Simulation summary

| formula | system | method | remark | result |
|---|---|---|---|---|
| GaH2(CH3) + BH3 → GaH3 + BH2CH3 (gas-phase ligand exchange) | - | ωB97M-V//ωB97X-D3(BJ) | not checked against measurements | enthalpy change from reactants to products at 298 K -24.2 kJ/mol; ΔG of reaction at 100 °C and 1 bar -23.5 kJ/mol; ΔG of reaction at 200 °C and 1 bar -23.5 kJ/mol; ΔG of reaction at 300 °C and 1 bar -23.6 kJ/mol; ΔG of reaction at 400 °C and 1 bar -23.8 kJ/mol |
| GeClF3 + HF → GeF4 + HCl (gas-phase protonolysis) | - | ωB97M-V//ωB97X-D3(BJ) | - | enthalpy change from reactants to products at 298 K 7.3 kJ/mol; ΔG of reaction at 100 °C and 1 bar 10.9 kJ/mol; ΔG of reaction at 200 °C and 1 bar 11.9 kJ/mol; ΔG of reaction at 300 °C and 1 bar 13.0 kJ/mol; ΔG of reaction at 400 °C and 1 bar 14.0 kJ/mol |
| Pt(NH2)Cl(CO)2 + NH3 → Pt(NH2)2(CO)2 + HCl (gas-phase protonolysis) | - | PBE0-D3(BJ)//ωB97X-D3(BJ) | the same calculation in ωB97M-V missed its lab check on transition metals' reaction enthalpies | enthalpy change from reactants to products at 298 K 91.3 kJ/mol |
| SiH2(CH3)2 + BH3 → SiH3CH3 + BH2CH3 (gas-phase ligand exchange) | - | CCSD(T)//ωB97X-D3(BJ) | not checked against measurements | enthalpy change from reactants to products at 298 K -10.4 kJ/mol |
| gas-phase protolysis RuCp2 + CH3SH → Ru(CH3S)Cp + CpH | - | PBE0-D3(BJ)//ωB97X-D3(BJ) | the same calculation in ωB97M-V missed its lab check on transition metals' reaction enthalpies | enthalpy change from reactants to products at 298 K 206.5 kJ/mol |
| SiF4 + BBr3 → SiBrF3 + BBr2F (gas-phase ligand exchange) | - | CCSD(T)//ωB97X-D3(BJ) | not checked against measurements | enthalpy change from reactants to products at 298 K 4.4 kJ/mol |
| gas-phase reaction CoCl2 + CH3CH(CH3)OH → Co(CH3CH(CH3)O)Cl + HCl | - | PW6B95-D3(BJ)//ωB97X-D3(BJ) | the same calculation in ωB97M-V missed its lab check on transition metals' reaction enthalpies | enthalpy change from reactants to products at 298 K 57.3 kJ/mol |
| WH(O)Cl3 + AlH3 → WH2(O)Cl2 + AlH2Cl (gas-phase ligand exchange) | - | ωB97M-V//ωB97X-D3(BJ) | not checked against measurements | enthalpy change from reactants to products at 298 K -99.0 kJ/mol; ΔG of reaction at 100 °C and 1 bar -105.7 kJ/mol; ΔG of reaction at 200 °C and 1 bar -107.5 kJ/mol; ΔG of reaction at 300 °C and 1 bar -109.3 kJ/mol; ΔG of reaction at 400 °C and 1 bar -111.0 kJ/mol |
| gas-phase ligand exchange via proton transfer NbI5 + CH3CH(CH3)OH → Nb(CH3CH(CH3)O)I4 + HI | - | PW6B95-D3(BJ)//ωB97X-D3(BJ) | the same calculation in ωB97M-V missed its lab check on transition metals' reaction enthalpies | enthalpy change from reactants to products at 298 K -43.7 kJ/mol |
| AlCl3 + CH3CH2OH → Al(CH3CH2O)Cl2 + HCl (gas-phase protonolysis) | - | CCSD(T)//ωB97X-D3(BJ) | - | enthalpy change from reactants to products at 298 K 11.9 kJ/mol |
| vapor-phase reaction of Ir(acac)(CO)2 with GeH4 to form the oxidative-addition product IrH(GeH3)(acac)(CO)2 | acac: acetylacetonate | r²SCAN-D4//ωB97X-D3(BJ) | the same calculation in ωB97M-V missed its lab check on transition metals' reaction enthalpies | enthalpy change from reactants to products at 298 K -30.6 kJ/mol |
| the gas-phase protolysis W(CH3)6 + HCl → W(CH3)5Cl + CH4 | - | PW6B95-D3(BJ)//ωB97X-D3(BJ) | the same calculation in ωB97M-V missed its lab check on transition metals' reaction enthalpies | enthalpy change from reactants to products at 298 K -161.4 kJ/mol |
| gas-phase reaction Ru(EtCp)(dmpd) + Si(NH2)4 → Ru(EtCp)(NH2) + Si(NH2)3(CH(C(CH2)(CH3))2) | second reactant: a molecular model of an amino group; surface modeled: silicon nitride; dmpd: 2,4-dimethylpentadienyl | PW6B95-D3(BJ)//ωB97X-D3(BJ) | not checked against measurements | enthalpy change from reactants to products at 298 K 292.3 kJ/mol |
| PtHF5 + AlH3 → PtH2F4 + AlH2F (gas-phase ligand exchange) | - | r²SCAN-D4//ωB97X-D3(BJ) | not checked against measurements; a species has a lower, rearranged form; strong spin-orbit coupling is left out | enthalpy change from reactants to products at 298 K -539.6 kJ/mol |
| Zr(NH2)3Cl + NH3 → Zr(NH2)4 + HCl (gas-phase protonolysis) | - | r²SCAN-D4//ωB97X-D3(BJ) | the same calculation in ωB97M-V missed its lab check on transition metals' reaction enthalpies | enthalpy change from reactants to products at 298 K 117.2 kJ/mol |
| the gas-phase abstraction Ir(EtCp)(CO)2 + OH → Ir(cyclo[C(CH2CH2)CHCHCHCH])(CO)2 + H2O | - | PW6B95-D3(BJ)//ωB97X-D3(BJ) | the same calculation in ωB97M-V missed its lab check on transition metals' reaction enthalpies | enthalpy change from reactants to products at 298 K -65.2 kJ/mol |
| the gas-phase ligand exchange GaH2F + AlH3 → GaH3 + AlH2F | - | r²SCAN-D4//ωB97X-D3(BJ) | not checked against measurements | enthalpy change from reactants to products at 298 K -85.9 kJ/mol |
| gas-phase reaction cyclo[CH2CH2CHCHCHCHCHCH] → cyclo[CCCH2CH2CHCHCHCH] + H2 | - | optB88-vdW//PBE0-D3(BJ) | not checked against measurements | molar enthalpy of reaction at 298 K 121.3 kJ/mol |
| Zr(CH3O)Cl3 + CH3OH → Zr(CH3O)2Cl2 + HCl (gas-phase protonolysis) | - | ωB97M-V//ωB97X-D3(BJ) | this method missed its lab check on transition metals' reaction enthalpies | enthalpy change from reactants to products at 298 K 7.0 kJ/mol; ΔG of reaction at 100 °C and 1 bar 10.9 kJ/mol; ΔG of reaction at 200 °C and 1 bar 12.6 kJ/mol; ΔG of reaction at 300 °C and 1 bar 14.3 kJ/mol; ΔG of reaction at 400 °C and 1 bar 16.0 kJ/mol |
| MoO2Cl2 + GeH4 → MoH(O)2Cl + GeH3Cl (gas-phase ligand exchange) | - | r²SCAN-D4//ωB97X-D3(BJ) | not checked against measurements | enthalpy change from reactants to products at 298 K 74.9 kJ/mol |
| ScCl3 + SiF4 → ScCl2F + SiClF3 (gas-phase ligand exchange) | - | PBE0-D3(BJ)//ωB97X-D3(BJ) | not checked against measurements | enthalpy change from reactants to products at 298 K 33.8 kJ/mol |
| gas-phase protolysis Ru(CH3)Cp(CO)2 + CH3CH2OH → Ru(CH3CH2O)Cp(CO)2 + CH4 | - | r²SCAN-D4//ωB97X-D3(BJ) | the same calculation in ωB97M-V missed its lab check on transition metals' reaction enthalpies | enthalpy change from reactants to products at 298 K -9.2 kJ/mol |
| gas-phase reaction CH2CCHNH2 → CH2CCH + NH2 | - | PBE0-D3(BJ) | not checked against measurements | molar enthalpy of reaction at 298 K 326.4 kJ/mol; entropy of reaction at 298 K and 1 bar 157 J/(mol K) |
| SiCl(CH3)3 + GeH4 → SiH(CH3)3 + GeH3Cl (gas-phase ligand exchange) | - | PW6B95-D3(BJ)//ωB97X-D3(BJ) | not checked against measurements | enthalpy change from reactants to products at 298 K 47.0 kJ/mol |